DD-RSH-CAM predicts that Pd_{Mg} in tetragonal ordered Mg0.5Zn0.5Se [P-4m2] (ordered alloy) has a dNN(Pd–Se) at q = +1 of 2.47 angstrom, a magnitude of the Pd displacement from its lattice site for defect charge +1 of 0.01 angstrom, a dNN(Pd–Se) at q = 0 of 2.51 angstrom, a magnitude of the Pd displacement from its lattice site for defect charge 0 of 0.17 angstrom, a dNN(Pd–Se) at q = -1 of 2.53 angstrom and a magnitude of the Pd displacement from its lattice site for defect charge -1 of 0.06 angstrom.